compound	space group	case	observed	functional	result
RuGe	F-43m	-	-	DFT-PBEsol	density 7.259 g/cm³; mean distance to the closest neighbouring atom 2.346 Å; lattice constant a 5.417 Å; shortest Ru nearest-neighbor distance 2.346 Å
cubic double perovskite Ba2CaMoO6	-	biaxial ε_∥ = -1.5%, (001) plane	-	DFT-PBE	density 5.689 g/cm³; mean distance to the closest neighbouring atom 2.163 Å; minimum first-shell coordination distance d_min of Ba 2.950 Å; longest Ba–neighbour distance in the first coordination sphere 2.985 Å; strain along the (001) plane normal 0.861 %
ordered Ta0.5Nb0.5C	R-3m	biaxial ε_∥ = +2.25%, (0001) plane	-	rSCAN	calculated band gap 0.00 eV
RuRh3Co2	C2/m	-1.2% biaxial strain in the (001) plane	-	SevenNet-l3i5 (machine-learned potential)	volume 13.0 Å3/atom
NbOI2	C2	-2% uniaxial strain parallel to [001]	-	r²SCAN+rVV10	softest optical mode frequency at q = 0 (negative if unstable) 53.72 cm-1
CrVCN	P4/mmm	in the CrTiCN lattice	-	DFT-PBEsol	net magnetization 0.30 μB/atom
Ba2ZrSnO6	Fm-3m	-	-	DFT (r2SCAN)	formation energy -3.06 eV/atom
rock-salt CdSe	-	-	CdSe (P63mc): shear modulus 15.3 GPa, Young's modulus 42 GPa, Poisson's ratio 0.37	SevenNet-l3i5 (machine-learned potential)	G_H 27.13 GPa; Young's modulus (Voigt–Reuss–Hill average) 71.39 GPa; stiffness matrix element C11 102.6 GPa; stiffness matrix element C12 45.59 GPa; stiffness matrix element C44 26.23 GPa; VRH Poisson's ratio 0.316